Computed values

According to HSE06 on r²SCAN geometries, an O atom (bonded to 2 Ga and 1 Zn; 3.53 Å from the defect) at interstitial H (charge -1; as H on metal; nearest metals Zn at 1.6 Å, Ga at 1.7 Å, Zn at 3.0 Å, Zn at 3.2 Å and Ga at 3.3 Å) in non-crystalline InGaZnO4 (remark: such values missed their lab check; a learned potential made the glass; usually not the lowest form at this charge) has a quadrupole coupling C_Q of ¹⁷O of 4.27 MHz.